Computed values

When AgAu3Ga4O8 (space group R-3m, no. 166) is calculated with HSE06, the a-axis lattice constant is 6.018 Å, the c is 18.44 Å, the ρ is 9.523 g/cm³, the ⟨dNN⟩ is 2.007 Å and the average bond length from Au to its 2 closest atoms is 2.061 Å.
When GeO8SiSn2 (space group P2/m, no. 10) is calculated with PBEsol, the a-axis lattice constant is 4.543 Å, the b-axis lattice constant is 3.006 Å and the c is 9.101 Å.
When Ti at the Ta position (Ti_Ta) in C3Nb5Ta (space group R3, no. 146) (1/4 substitution) is calculated with r2SCAN, the a-axis lattice constant is 5.415 Å, the c is 14.92 Å, the average bond length at the dopant site (3 nearest neighbors) is 2.167 Å and the change in average atomic volume is -0.240 %.
When I substituting for Se (site 2 of 2) in ZrSe2 (space group P63/mmc) (1 in 24) is calculated with r2SCAN+D3(BJ), the a-axis lattice constant is 3.739 Å, the c is 25.42 Å, the average bond length at the dopant site (3 nearest neighbors) is 3.011 Å and the change in average atomic volume is 1.335 %.
We ran r2SCAN on Bi substituting for Si in orthorhombic BeSiN2 (space group Pna21) (1 in 16) and found that its a-axis lattice constant is 5.023 Å, its b-axis lattice constant is 5.785 Å, its c is 4.719 Å, its average bond length at the dopant site (4 nearest neighbors) is 2.131 Å and its change in average atomic volume is 2.823 %.
We ran r2SCAN on Mn substituting for Ti in Ti2VAu (space group P42/mmc) (1 in 16) (remark: doubtful: the cells may be in different spin or electronic states, so their differences needn't come from the stated change) and found that its a-axis lattice constant is 5.015 Å, its c is 4.979 Å, its average bond length at the dopant site (14 nearest neighbors) is 2.890 Å and its change in average atomic volume is 0.387 %.
We ran r2SCAN on F at the O position (F_O) (site 3 of 3) in CuInO3 (space group R3m, no. 160) (1/21 substitution) and found that its a-axis lattice constant is 3.393 Å, its c is 17.09 Å, its mean shortest interatomic distance from the doping site is 2.160 Å and its change in average atomic volume is 0.860 %.
When SrPdTe (space group P-6m2) is calculated with r2SCAN, the a-axis lattice constant is 4.644 Å, the c is 12.84 Å, the ρ is 6.684 g/cm³, the ⟨dNN⟩ is 2.922 Å and the shortest interatomic distance is 2.681 Å.
When O at the N position (O_N) in As2Ga4NSb (space group I-4, no. 82) (1/4 substitution) is calculated with r2SCAN, the a-axis lattice constant is 5.555 Å, the c is 10.80 Å, the average bond length at the dopant site (4 nearest neighbors) is 2.100 Å and the change in average atomic volume is 0.875 %.
When Hf at the Ta position (Hf_Ta) in GeMn2Ta (space group P4/mmm, no. 123) (1/8 substitution) is calculated with PBEsol, the a-axis lattice constant is 4.088 Å, the c is 3.086 Å, the average bond length at the dopant site (8 nearest neighbors) is 2.596 Å and the change in average atomic volume is 0.672 %.
We ran PBEsol on Au substituting for Co (site 3 of 4) in Ta2Nb2RuCo7 (space group C2/m) (1 in 21) and found that its a-axis lattice constant is 8.359 Å, its b-axis lattice constant is 4.739 Å, its c is 8.219 Å, its average bond length at the dopant site (6 nearest neighbors) is 2.491 Å and its change in average atomic volume is 1.743 %.
When Ge substituting for Al (site 2 of 4) in In2Al4As5Sb (space group P3m1) (1 in 16) is calculated with r2SCAN, the a-axis lattice constant is 4.173 Å, the c is 20.58 Å, the average bond length at the dopant site (4 nearest neighbors) is 2.565 Å and the change in average atomic volume is 0.484 %.
We ran r2SCAN on YRuCo2Ga4 (space group R-3m) and found that its a-axis lattice constant is 4.050 Å and its c is 25.87 Å.
We ran r2SCAN on F at the N position (F_N) in rock-salt NY (space group Fm-3m, no. 225) (6.25% F doping) and found that its a-axis lattice constant is 4.894 Å, its average bond length at the dopant site (6 nearest neighbors) is 2.559 Å and its change in average atomic volume is -0.103 %.
When Ba2Sr7 (space group P-31m) is calculated with r2SCAN, the a-axis lattice constant is 7.566 Å and the c is 10.63 Å.
When CuRu2Zn9 (space group P4/mmm, no. 123) is calculated with r2SCAN, the a-axis lattice constant is 3.738 Å and the c is 11.46 Å.